When a β-gallium oxide(100) slab (18.2 Å thick) is calculated with PBE+D4 (remark: doubtful: it includes the strain energy of another functional's geometry), the surface energy is 0.87 J/m².